DFT results

## Ni6ZnPb in P-6m2
MACE-MPA-0 (machine-learned potential) results
lowest optical phonon at the zone centre (negative if imaginary): 78.19 cm⁻¹

## cubic intermetallic CrMn2Pt in Fm-3m, cubic
PET-OMat-S (machine-learned potential) results
lowest optical phonon at the zone centre (negative if imaginary): 152.7 cm⁻¹

## monoclinic calcium potassium iodide CaK2I4 in C2/m, monoclinic
PET-MAD-S 1.6 (machine-learned potential) results
lowest optical phonon at the zone centre (negative if imaginary): 36.28 cm⁻¹

## trigonal intermetallic Ti3Ir2Cu in P-3m1, trigonal
MACE-MPA-0 (machine-learned potential) results
lowest optical phonon at the zone centre (negative if imaginary): -78.63 cm⁻¹

## orthorhombic intermetallic RuNi3Cu4 in Cmm2, orthorhombic
PBEsol results
lowest optical phonon at the zone centre (negative if imaginary): 122.2 cm⁻¹

## NaZnP in P-6m2
BEEF-vdW results
remark: doubtful: the result may have an error that comes from the set-up or the analysis
lowest optical phonon at the zone centre (negative if imaginary): 47.60 cm⁻¹

## tetragonal Li2CN2 in I4/mmm, tetragonal, +1% biaxial strain in (001), no Poisson relaxation
PBEsol results
lowest optical phonon at the zone centre (negative if imaginary): 284.3 cm⁻¹
mean electronic relative permittivity: 2.739
long-wavelength refractive index (mean over directions): 1.655
birefringence (extraordinary less ordinary index): 0.449

## orthorhombic zirconium tin telluride ZrSnTe4 in Cmc2_1, orthorhombic
PET-OMat-S+D3(BJ) (machine-learned potential) results
lowest optical phonon at the zone centre (negative if imaginary): 27.46 cm⁻¹

## Co2AgSb4 in R-3m
HSE06 results
lowest optical phonon at the zone centre (negative if imaginary): 61.19 cm⁻¹

## rhombohedral intermetallic Al6Sn5 in R-3c, rhombohedral
PBEsol results
lowest optical phonon at the zone centre (negative if imaginary): 12.42 cm⁻¹

## tetragonal barium yttrium manganese phosphide BaYMn4P4 in P4/mmm, tetragonal
LDA results
remark: doubtful
lowest optical phonon at the zone centre (negative if imaginary): 87.97 cm⁻¹

## monoclinic hafnium titanium molybdenum nitride HfTiMo2N2 in Pm, monoclinic
MACE-MPA-0 (machine-learned potential) results
lowest optical phonon at the zone centre (negative if imaginary): 85.67 cm⁻¹